| formula | system | functional | remark | result |
|---|---|---|---|---|
| BF3 adsorbed on Si(100)-(2×1), with one F on each dimer atom | coverage 0.85 per nm², intact | r²SCAN+rVV10 | not checked against measurements | adsorption energy (negative if bound) -0.43 eV |
| benzotriazole adsorbed on Si0.5Ge0.5(100)-(2×1), with one H on each dimer atom | coverage 0.82 per nm², intact | RPBE-D3//r²SCAN+rVV10 | not checked against measurements; one random arrangement of the alloy | adsorption energy (negative if bound) -0.42 eV |
| Al(N(CH3)2)(CH3)2 adsorbed on Al-terminated Al3Ti(110) | - | rev-vdW-DF2 | this method missed its lab check; some starts fell apart, so it may be short-lived | adsorption energy (negative if bound) -1.69 eV; formation energy (against Al(s), CH4(g), NH3(g) and H2(g)) 1.15 eV |
| Ru(EtCp)(dmpd) adsorbed on Ru(0001) precovered with 3.8 NH per nm² | 1.59 nm² cell, dmpd: 2,4-dimethylpentadienyl | RPBE//rev-vdW-DF2 | the same calculation in rev-vdW-DF2 missed its lab check on clean surfaces | adsorption energy (negative if bound) 1.18 eV; change in adsorption energy from the clean surface (positive if weaker) 0.55 eV |
| Al(C2H5)2Br(ads) on Al3Sc(111) with Al/Sc termination | - | RPBE//rev-vdW-DF2 | the same calculation in rev-vdW-DF2 missed its lab check; some starts fell apart, so it may be short-lived | adsorption energy (negative if bound) -0.52 eV; formation energy (against Al(s), HBr(g), CH4(g) and H2(g)) 1.61 eV |
| MoH2Cp2 adsorbed on Si-terminated hexagonal MoSi2(10-11) | - | optB88-vdW//rev-vdW-DF2 | the same calculation in rev-vdW-DF2 missed its lab check | adsorption energy (negative if bound) -1.34 eV; formation energy (against Mo(s), CH4(g) and H2(g)) 10.44 eV |
| AlCl3 on the hydroxylated (111) surface of cubic bixbyite In2O3, 3.4 bridging OH nm⁻² | adsorbed without dissociation, 0.56/nm² | r²SCAN+rVV10 | not checked against measurements; counts from the monomer, though the vapour can be largely dimers; at best metastable, as a reacted form is lower in r2SCAN+rVV10 | adsorption energy (negative if bound) -3.27 eV |
| acetone adsorbed on hydroxylated α-Al2O3(0001), with 15.3 bridging OH per nm² | coverage 0.73 per nm², intact | ωB97M-V//r²SCAN+rVV10 | not checked against measurements | adsorption energy (negative if bound) -0.65 eV |
| HCN adsorbate on the silicon-terminated (111) face of TiSi2 in the C54 structure | - | optB88-vdW//rev-vdW-DF2 | the same calculation in rev-vdW-DF2 missed its lab check | adsorption energy (negative if bound) -1.68 eV; formation energy (against CH4(g), NH3(g) and H2(g)) 1.42 eV |
| HEtCp molecule adsorbed on the (111) surface of nickel | EtCpH: 1-ethylcyclopentadiene | optB88-vdW//rev-vdW-DF2 | the same calculation in rev-vdW-DF2 missed its lab check | adsorption energy (negative if bound) -1.73 eV; formation energy (against CH4(g) and H2(g)) 5.35 eV |
| EtOH adsorbed on hydroxylated anatase TiO2(001), with 4.7 terminal OH per nm² | adsorbed without dissociation, 0.78/nm² | ωB97M-V//r²SCAN+rVV10 | not checked against measurements; the real surface's reconstruction is left out | adsorption energy (negative if bound) -0.88 eV |
| HBr adsorbed on α-quartz SiO2(0001) with 9.7 geminal silanols per nm² | coverage 0.70 per nm², intact | RPA+rSE@PBEsol//r²SCAN+rVV10 | not checked against measurements | adsorption energy (negative if bound) -0.24 eV |
| ZnEt2 adsorbed on bare monoclinic ZrO2(-111) | coverage 0.75 per nm², intact | ωB97M-V//r²SCAN+rVV10 | not checked against measurements | adsorption energy (negative if bound) -1.62 eV |
| aniline adsorbed on Ge(100)-(2×1), with one OH and one H on each dimer, and every OH on the same side of the row | adsorbed without dissociation, 0.78/nm² | HSE06-D3//r²SCAN+rVV10 | not checked against measurements | adsorption energy (negative if bound) -0.85 eV |
| AlHMe2 adsorbed on bare TiN(100) | adsorbed without dissociation, 0.86/nm² | r²SCAN+rVV10 | this method missed its lab check; counts from the monomer, though the vapour can be largely dimers | adsorption energy (negative if bound) -2.58 eV |
| C2H4 adsorbed on the C2H5-precovered Al-terminated θ-CuAl2(001) surface (4.1 C2H5/nm²) | supercell area of 1.46 nm² | rev-vdW-DF2 | this method missed its lab check on clean surfaces; the surface itself rearranges | adsorption energy (negative if bound) -1.09 eV; change in adsorption energy from the clean surface (positive if weaker) 0.10 eV |